Computed values

atomic Cl adsorbed on bare Ru(0001), coverage 0.99 per nm² by rev-vdW-DF2 → shortest Cl(adsorbate)-Ru(surface) bond length 2.47 Å